First-principles data

Compound & Space group & Method & Volume [Å³ per atom] \\
\hline
tetragonal Zn$_{3}$Mn$_{9}$O$_{16}$ & P$\bar{4}$m2 & r2SCAN+rVV10 & 10.7 \\
tetragonal NaYW$_{2}$O$_{8}$ & I$\bar{4}$ & r²SCAN & 12.6 \\
CuMgO2 & C2/m & r²SCAN & 9.8 \\
SnGe2O6 & P42/mnm & HSE & 10.2 \\